RbHS [R3m, no. 160], at p = 3 GPa; BEEF-vdW; enthalpy difference with respect to the Cmcm structure 8.710 meV atom⁻¹